## wurtzite AlN (P63mc), interstitial Ga, in the lowest form on its migration path
r²SCAN results
remark: a rival form or path lies close; not checked against measurements
min eig(P_ij), elastic dipole tensor, q = +3, E_F − E_VBM = 0 (positive for expansion): 5.3 eV
intermediate principal component of the defect elastic dipole in charge state +3, Fermi energy at the valence-band maximum, positive for a defect that expands the host: 7.5 eV
elastic dipole tensor, max. principal value (q = +3, E_F at VBM, > 0 for expansion): 30.8 eV

## InGaZnO4 (P2/m), interstitial In, with its cations ordered, in its lowest form at each charge
DD-r2SCAN results
remark: not checked against measurements
min eig(P_ij), elastic dipole tensor, q = +3, E_F − E_VBM = 0 (positive for expansion): 15.3 eV
intermediate principal component of the defect elastic dipole in charge state +3, Fermi energy at the valence-band maximum, positive for a defect that expands the host: 25.8 eV
elastic dipole tensor, max. principal value (q = +3, E_F at VBM, > 0 for expansion): 50.7 eV

## 3C-SiC (F-43m), pair made of O incorporated on the C sublattice and P incorporated on the Si sublattice (O_C–P_Si), lowest-energy configuration for each charge state
HSE06 results
remark: not checked against measurements
min eig(P_ij), elastic dipole tensor, q = +1, E_F − E_VBM = 0 (positive for expansion): -8.7 eV
intermediate principal component of the defect elastic dipole in charge state +1, Fermi energy at the valence-band maximum, positive for a defect that expands the host: -8.7 eV
elastic dipole tensor, max. principal value (q = +1, E_F at VBM, > 0 for expansion): 19.2 eV

## β-Si3N4, Cd incorporated on the Si sublattice (Cd_Si), lowest-energy configuration for each charge state
DD-r2SCAN results
remark: the supercell may bias an open shell's anisotropy; not checked against measurements
min eig(P_ij), elastic dipole tensor, q = -1, E_F − E_VBM = 0 (positive for expansion): 19.6 eV
intermediate principal component of the defect elastic dipole in charge state -1, Fermi energy at the valence-band maximum, positive for a defect that expands the host: 27.1 eV
elastic dipole tensor, max. principal value (q = -1, E_F at VBM, > 0 for expansion): 31.6 eV

## diamond cubic Si (Fd-3m), Al on Si's site next to Sn on Si's site, in its lowest form at each charge
HSE06 results
remark: the pair may not be bound
min eig(P_ij), elastic dipole tensor, q = -1, E_F − E_VBM = 0 (positive for expansion): 9.7 eV
intermediate principal component of the defect elastic dipole in charge state -1, Fermi energy at the valence-band maximum, positive for a defect that expands the host: 10.3 eV
elastic dipole tensor, max. principal value (q = -1, E_F at VBM, > 0 for expansion): 10.3 eV

## alpha-Al2O3 (R-3c), pair made of N incorporated on the O sublattice and a H interstitial (N_O–H_i), lowest-energy configuration for each charge state
DD-r2SCAN results
remark: the pair may not be bound; not checked against measurements
min eig(P_ij), elastic dipole tensor, q = -2, E_F − E_VBM = 0 (positive for expansion): -6.5 eV
intermediate principal component of the defect elastic dipole in charge state -2, Fermi energy at the valence-band maximum, positive for a defect that expands the host: 26.0 eV
elastic dipole tensor, max. principal value (q = -2, E_F at VBM, > 0 for expansion): 29.8 eV

## wurtzite GaN (P63mc), P on N's site next to interstitial N, in its lowest form at each charge
r²SCAN results
remark: not checked against measurements
min eig(P_ij), elastic dipole tensor, q = -1, E_F − E_VBM = 0 (positive for expansion): 26.6 eV
intermediate principal component of the defect elastic dipole in charge state -1, Fermi energy at the valence-band maximum, positive for a defect that expands the host: 28.1 eV
elastic dipole tensor, max. principal value (q = -1, E_F at VBM, > 0 for expansion): 29.2 eV

## monoclinic HfO2 (P21/c), Si on Hf's site next to interstitial O, in its lowest form at each charge
r²SCAN results
remark: not checked against measurements
P_min (q = 0), lowest principal value of the elastic dipole tensor P_ij (P > 0 for expansion): -0.5 eV
middle principal value of the elastic dipole tensor P_ij at q = 0 (positive = expands the crystal): 10.3 eV
largest principal value of the elastic dipole tensor in charge state 0 (positive for lattice expansion): 13.0 eV

## HfZrO4 (Pc), F on O's site next to a vacancy of Hf, an ordered alloy, in its lowest form at each charge
DD-r2SCAN results
remark: not checked against measurements
min eig(P_ij), elastic dipole tensor, q = -3, E_F − E_VBM = 0 (positive for expansion): 3.3 eV
intermediate principal component of the defect elastic dipole in charge state -3, Fermi energy at the valence-band maximum, positive for a defect that expands the host: 13.0 eV
elastic dipole tensor, max. principal value (q = -3, E_F at VBM, > 0 for expansion): 14.9 eV

## cubic diamond (C), Ag interstitial (Ag_i), in the lowest-lying minimum on its diffusion path
HSE06 results
remark: a rival form or path lies close; the same calculation in r2SCAN missed its lab check
P_min (q = 0), lowest principal value of the elastic dipole tensor P_ij (P > 0 for expansion): 48.0 eV
middle principal value of the elastic dipole tensor P_ij at q = 0 (positive = expands the crystal): 52.8 eV
largest principal value of the elastic dipole tensor in charge state 0 (positive for lattice expansion): 102.0 eV

## alpha-MoSi2 (I4/mmm), P on Si's site
r²SCAN results
remark: not checked against measurements
algebraically smallest eigenvalue of P_ij, the elastic dipole tensor (positive if the crystal expands): -3.8 eV
median of the three elastic dipole tensor eigenvalues (positive when the crystal tends to expand): 0.6 eV
largest principal value of the elastic dipole tensor (positive for lattice expansion): 0.6 eV

## low quartz (SiO2), Cd incorporated on the Si sublattice (Cd_Si), lowest-energy configuration for each charge state
DD-r2SCAN results
remark: a doubtful state; depends on the cell's size; not checked against measurements
P_min (q = 0), lowest principal value of the elastic dipole tensor P_ij (P > 0 for expansion): -18.4 eV
middle principal value of the elastic dipole tensor P_ij at q = 0 (positive = expands the crystal): 1.3 eV
largest principal value of the elastic dipole tensor in charge state 0 (positive for lattice expansion): 16.7 eV

## monoclinic Ga2O3, pair made of C incorporated on the O sublattice and N incorporated on the O sublattice (C_O–N_O), lowest-energy configuration for each charge state
r²SCAN results
remark: not checked against measurements
min eig(P_ij), elastic dipole tensor, q = -1, E_F − E_VBM = 0 (positive for expansion): -4.5 eV
intermediate principal component of the defect elastic dipole in charge state -1, Fermi energy at the valence-band maximum, positive for a defect that expands the host: 10.3 eV
elastic dipole tensor, max. principal value (q = -1, E_F at VBM, > 0 for expansion): 12.5 eV